Simulation summary

bulk MgCl₂ crystal [R-3m], etch reaction MgCl2(s) + CF3COOH(g) → MgCl(CF3COO)(g) + HCl(g) by HSE06-D3(BJ)//r2SCAN+rVV10 (remark: only r2SCAN+rVV10 has a lab check's verdict) => overall reaction energy per atom removed 2.60 eV
fluorinated ZnO(101̄0) in the wurtzite structure, 11.9×10¹⁴ F/cm², reaction Zn* + 2 F* + CH3SH(g) → Zn vacancy + ZnF(SCH3)(g) + HF(g) at a top Zn atom (originally bonded to 4 F and 1 O), cell area 1.34 nm² by ωB97M-V//r2SCAN+rVV10 (remark: r2SCAN+rVV10 missed its lab check on which materials etch; the surface is metastable, as it has a lower form) => overall reaction energy per atom removed 2.42 eV
SnF₄(001), reaction Sn* + 4 F* + pyridine(g) → Sn vacancy + SnF4(py)(g) (py = pyridine) at a top Sn atom (originally bonded to 6 F), cell area 1.65 nm² by RPBE//r2SCAN+rVV10 (remark: not checked against measurements) => overall reaction energy per atom removed 0.59 eV
surface-fluorinated α-Al₂O₃(0001), 10.2 F nm⁻², reaction Al* + 3 F* + HCOOH(g) → Al vacancy + AlF2(HCOO)(g) + HF(g) at a top Al atom (originally bonded to 3 F and 3 O), rebuilt surface, 1.37 nm² simulation cell by ωB97M-V//r2SCAN+rVV10 (remark: r2SCAN+rVV10 missed its lab check on which materials etch; the starting site has a lower form; the surface has many rebuilt forms, and lower ones may exist) => overall reaction energy per atom removed 4.24 eV
bulk CuCl2 [C2/m], etch reaction CuCl2(s) + 2 C2H6(g) → Cu(C2H5)2(g) + 2 HCl(g) by RPBE//r2SCAN+rVV10 (remark: only r2SCAN+rVV10 has a lab check's verdict) => overall reaction energy per atom removed 3.48 eV
LaF₃(0001), reaction La* + 3 F* + H2(g) → La vacancy + LaHF2(g) + HF(g) at a top La atom (originally bonded to 9 F), cell area 1.33 nm² by ωB97M-V//r2SCAN+rVV10 (remark: r2SCAN+rVV10 missed its lab check on which materials etch) => overall reaction energy per atom removed 8.90 eV
F-covered amorphous HfO₂ (6.7 F atoms/nm²), reaction Hf* + 4 F* + 3 Hacac(g) → Hf vacancy + HfF(acac)3(g) + 3 HF(g) at a top Hf atom (originally bonded to 5 F and 1 O), cell area 1.19 nm² by r2SCAN+rVV10 (remark: this method missed its lab check on which materials etch; one patch of a glass that a learned potential made; the surface is metastable, as it has a lower form) => overall reaction energy per atom removed 4.00 eV
fluorinated β-Ga₂O₃ (010) surface with an F coverage of 11.6 nm⁻², reaction Ga* + 3 F* + Hacnac(g) → Ga vacancy + GaF2(acnac)(g) + HF(g) (acnac = 4-iminopent-2-en-2-olate) at a top Ga atom (originally bonded to 3 F and 2 O), cell area 1.37 nm² by HSE06-D3(BJ)//r2SCAN+rVV10 (remark: r2SCAN+rVV10 missed its lab check on which materials etch; the surface is metastable, as it has a lower form) => overall reaction energy per atom removed 3.20 eV
amorphous-phase ZrF₄, reaction Zr* + 4 F* + 2 Al(CH3)3(g) → Zr vacancy + ZrF2(CH3)2(g) + 2 AlF(CH3)2(g) at a top Zr atom (originally bonded to 6 F), cell area 1.39 nm² by r2SCAN+rVV10 (remark: this method missed its lab check on which materials etch; one site of one small amorphous model) => overall reaction energy per atom removed 3.50 eV
(111)-oriented bixbyite Y₂O₃ with a clean surface, reaction Y* + 3 H(Me2amd)(g) → Y vacancy holding 3 H + Y(Me2amd)3(g) (Me2amd = N,N'-dimethylacetamidinate) at a top Y atom (originally bonded to 5 O), cell area 1.94 nm² by HSE06-D3(BJ)//r2SCAN+rVV10 (remark: r2SCAN+rVV10 missed its lab check on which materials etch) => overall reaction energy per atom removed 0.79 eV
fluorinated rutile SnO₂(110) (9.3 F/nm²), reaction Sn* + 4 F* + 2 Al(CH3)3(g) → Sn vacancy + SnF2(CH3)2(g) + 2 AlF(CH3)2(g) at a top Sn atom (originally bonded to 5 O and 1 F), cell area 1.29 nm² by ωB97M-V//r2SCAN+rVV10 (remark: r2SCAN+rVV10 missed its lab check on which materials etch; sensitive to the slab's thickness) => overall reaction energy per atom removed 2.63 eV
bulk MgF₂ crystal [P42/mnm], etch reaction MgF2(s) + HBr(g) → MgFBr(g) + HF(g) by r2SCAN+rVV10 => overall reaction energy per atom removed 4.06 eV